## Cs2SO4 (space group Pnma), small hole polaron
r²SCAN results
trapping energy: 0.98 eV
level above valence band: 2.32 eV
distortion energy: 1.34 eV

## hexagonal Ga2S3, Ga self-interstitial (Ga(i)), in the growth regime where the defect forms most readily
r2SCAN with HSE06 band edges results
formation energy with Fermi level in mid gap: 2.11 eV

## cubic Ag3PO4 (211) surface, outermost layer 2 O, subsurface Ag, from the bulk band edges
HSE06 results
ionization potential: 7.24 eV

## TaNiGa (space group F-43m), (100) surface, ending in Ni over TaGa
r²SCAN results
work function: 4.40 eV

## CaPtCuSi2 (space group I-4m2), (001) surface, ending in half a plane of Ca over Si
r²SCAN results
mean surface energy: 1.46 J/m²
mean tensile surface stress averaged over directions: 0.3 N/m

## BaCaFe4O8 (0001) surface (space group P-31m), outermost layer half a plane of Ca, subsurface 3 O
r2SCAN+U results
moment within spheres of topmost atoms (Fe): 3.61 μB

## K2NaTlO3 (001) surface (space group P2_1/c), outermost layer 2 O, subsurface NaTl
r²SCAN results
filled surface states above valence top: 0.27 eV
tensile surface stress averaged over directions: 0.1 N/m

## Sc2Se2S (space group C2/m), N at the S position (N(S)), in the growth regime where the defect forms most readily
r2SCAN with HSE06 band edges results
formation energy with Fermi level at valence band top (charge +1): 2.27 eV
formation energy with Fermi level at valence band top (charge 0): 2.04 eV
formation energy with Fermi level at valence band top (charge -1): 2.05 eV